Q: What does DFT (r2SCAN) give for MgHf3P4 in Pm-3m (remark: without LO-TO splitting)?
A: The highest phonon wavenumber at q = 0 (without LO–TO splitting) is 337 cm^-1.

Task: estimate the DFT-PBEsol result for ZnGa6SiN8 in P-42m (remark: without LO-TO splitting).
Answer: highest phonon wavenumber at q = 0 (without LO–TO splitting) 798 cm^-1